Simulation summary

dissociative electron attachment to gas-phase PbOF2 yielding O⁻ and PbF2 | r2SCAN-D4//ωB97X-D3(BJ) (remark: not checked against measurements) | Eth (thermochemical, 0 K): -0.78 eV
the gas-phase ion-pair formation e⁻ + SiI(OMe)3 → SiI(OMe)2⁻ + OCH3⁺ (rearranged) + e⁻ | r2SCAN-D4//ωB97X-D3(BJ) (remark: not checked against measurements) | Eth (thermochemical, 0 K): 10.03 eV
the gas-phase ion-pair formation e⁻ + NbI → Nb⁺ + I⁻ + e⁻ | PBE0-D3(BJ)//ωB97X-D3(BJ) (remark: not checked against measurements; an atom's spin-orbit lowering may be too small) | Eth (thermochemical, 0 K): 7.08 eV
the gas-phase dissociative electron attachment e⁻ + MoOCl4 → MoCl4 + O⁻ | r2SCAN-D4//ωB97X-D3(BJ) (remark: not checked against measurements) | Eth (thermochemical, 0 K): 3.49 eV
the gas-phase dissociative electron attachment e⁻ + V(O)Me3 → V(O)Me2⁻ + CH3 | PBE0-D3(BJ)//ωB97X-D3(BJ) (remark: not checked against measurements) | Eth (thermochemical, 0 K): 0.77 eV
gas-phase dissociative electron attachment e⁻ + AsH(NHMe)2 → AsH(NHMe) + NHMe⁻ | r2SCAN-D4//ωB97X-D3(BJ) (remark: not checked against measurements) | Eth (thermochemical, 0 K): 2.08 eV
gas-phase ion-pair process e⁻ + WO(OH)2 → WO(OH)⁺ + OH⁻ + e⁻ | ωB97M-V//ωB97X-D3(BJ) (remark: not checked against measurements) | Eth (thermochemical, 0 K): 11.74 eV
electron-induced heterolytic cleavage GeFI3 → GeFI2⁺ + I⁻ in the gas phase | B2GP-PLYP-D3(BJ)//ωB97X-D3(BJ) (remark: not checked against measurements) | Eth (thermochemical, 0 K): 7.54 eV
dissociative electron attachment to gas-phase SiH2F yielding F⁻ and SiH2 | CCSD(T)//ωB97X-D3(BJ) (remark: not checked against measurements) | Eth (thermochemical, 0 K): 2.02 eV
gas-phase dissociative ionization e⁻ + S(OH)(OiPr) → S(OiPr)⁺ + OH + 2 e⁻ | PBE0-D3(BJ)//ωB97X-D3(BJ) (remark: not checked against measurements) | Eth (thermochemical, 0 K): 11.38 eV
gas-phase dissociative ionization e⁻ + GeHMe2Cl → GeHMe2 + Cl⁺ + 2 e⁻ | r2SCAN-D4//ωB97X-D3(BJ) (remark: not checked against measurements) | Eth (thermochemical, 0 K): 17.36 eV
the gas-phase dissociative ionization e⁻ + AlBr3(PMe3) → AlBr3 + PMe3⁺ + 2 e⁻ | B2GP-PLYP-D3(BJ)//ωB97X-D3(BJ) (remark: not checked against measurements) | Eth (thermochemical, 0 K): 9.37 eV
gas-phase dissociative ionization e⁻ + TiCl4(SMe2) → TiCl4 + Me2S⁺ + 2 e⁻ | B2GP-PLYP-D3(BJ)//ωB97X-D3(BJ) (remark: not checked against measurements) | Eth (thermochemical, 0 K): 9.12 eV
the gas-phase dissociative ionization e⁻ + Zn(nPr) → Zn + nPr⁺ (rearranged) + 2 e⁻ | B2GP-PLYP-D3(BJ)//ωB97X-D3(BJ) (remark: not checked against measurements) | Eth (thermochemical, 0 K): 7.66 eV
the gas-phase dissociative ionization e⁻ + ZnEt(NHtBu) → ZnEt + NHtBu⁺ (rearranged) + 2 e⁻ | B2GP-PLYP-D3(BJ)//ωB97X-D3(BJ) (remark: not checked against measurements) | Eth (thermochemical, 0 K): 8.25 eV
the gas-phase dissociative electron attachment e⁻ + TaCl2(OH) → TaCl(OH) + Cl⁻ | r2SCAN-D4//ωB97X-D3(BJ) (remark: not checked against measurements; a ground state's spin is unsure) | Eth (thermochemical, 0 K): 1.39 eV
dissociative electron ionisation of an isolated CrO2Br2 molecule giving neutral CrO2Br, Br⁺ and 2 outgoing electrons | r2SCAN-D4//ωB97X-D3(BJ) (remark: not checked against measurements; the double hybrid and the other functionals disagree) | Eth (thermochemical, 0 K): 14.68 eV
the gas-phase dissociative ionization e⁻ + Mo(CO)2(NH3) → Mo(CO)2⁺ + NH3 + 2 e⁻ | PBE0-D3(BJ)//ωB97X-D3(BJ) (remark: not checked against measurements; a ground state's spin is unsure) | Eth (thermochemical, 0 K): 8.31 eV
gas-phase negative ion formation via e⁻ + GeH2F → GeHF⁻ + H | CCSD(T)//ωB97X-D3(BJ) (remark: not checked against measurements) | Eth (thermochemical, 0 K): 0.93 eV
the gas-phase ion-pair formation e⁻ + AlH2(SiMe3) → AlH(SiMe3)⁺ + H⁻ + e⁻ | PBE0-D3(BJ)//ωB97X-D3(BJ) (remark: not checked against measurements) | Eth (thermochemical, 0 K): 8.76 eV
gas-phase dissociative ionization e⁻ + VCl3(NHMe) → VCl3 + NHMe⁺ (rearranged) + 2 e⁻ | ωB97M-V//ωB97X-D3(BJ) (remark: not checked against measurements) | Eth (thermochemical, 0 K): 8.61 eV
the gas-phase dissociative ionization e⁻ + MoSF3 → MoSF2⁺ + F + 2 e⁻ | PBE0-D3(BJ)//ωB97X-D3(BJ) (remark: not checked against measurements) | Eth (thermochemical, 0 K): 13.54 eV
gas-phase ion-pair formation e⁻ + Sn(dmamp)2 → Sn(dmamp)⁺ + dmamp⁻ + e⁻, dmamp: 1-dimethylamino-2-methyl-2-propoxo | PBE0-D3(BJ)//ωB97X-D3(BJ) (remark: not checked against measurements) | Eth (thermochemical, 0 K): 7.33 eV
gas-phase dissociative ionization e⁻ + Al(MeCp) → Al + MeCp⁺ + 2 e⁻ | ωB97M-V//ωB97X-D3(BJ) (remark: not checked against measurements; a ground state's spin is unsure) | Eth (thermochemical, 0 K): 12.01 eV
the gas-phase dissociative electron attachment e⁻ + InH2(SMe) → InH2⁻ + SMe | ωB97M-V//ωB97X-D3(BJ) (remark: not checked against measurements) | Eth (thermochemical, 0 K): 1.75 eV
gas-phase dissociative ionization e⁻ + Mg(NHMe)2 → Mg(NHMe)⁺ + NHMe + 2 e⁻ | PBE0-D3(BJ)//ωB97X-D3(BJ) (remark: not checked against measurements) | Eth (thermochemical, 0 K): 10.05 eV
gas-phase dissociative ionization e⁻ + ZnCpEt → ZnCp + C2H5⁺ + 2 e⁻ | PBE0-D3(BJ)//ωB97X-D3(BJ) (remark: not checked against measurements) | Eth (thermochemical, 0 K): 10.86 eV
gas-phase dissociative electron attachment e⁻ + GeH3(OSiMe3) → GeH2(OSiMe3)⁻ + H | B2GP-PLYP-D3(BJ)//ωB97X-D3(BJ) (remark: not checked against measurements) | Eth (thermochemical, 0 K): 1.58 eV
gas-phase dissociative electron attachment e⁻ + AlCl(NEtMe) → AlCl⁻ + NEtMe | CCSD(T)//ωB97X-D3(BJ) (remark: not checked against measurements) | Eth (thermochemical, 0 K): 1.75 eV
gas-phase negative ion formation via e⁻ + GeCl2I2 → GeCl2I⁻ + I | ωB97M-V//ωB97X-D3(BJ) (remark: not checked against measurements) | Eth (thermochemical, 0 K): -1.52 eV
dissociative electron ionisation of an isolated IrH(PF3)2 molecule giving neutral Ir(PF3)2, H⁺ and 2 outgoing electrons | PBE0-D3(BJ)//ωB97X-D3(BJ) (remark: not checked against measurements) | Eth (thermochemical, 0 K): 16.78 eV
gas-phase ion-pair formation e⁻ + HfCl3(NHtBu) → HfCl2(NHtBu)⁺ (rearranged) + Cl⁻ + e⁻ | r2SCAN-D4//ωB97X-D3(BJ) (remark: not checked against measurements) | Eth (thermochemical, 0 K): 8.13 eV